Computed values

FePt6Pd (I4/mmm, no. 139)
functional: EAM (force field)
Debye characteristic temperature from elastic data: 274.0 K